Calculated properties

Compound	Symmetry	Theory	Total magnetic moment per atom [Bohr magnetons per atom]
NaTaO2	R3m	r2SCAN	0.0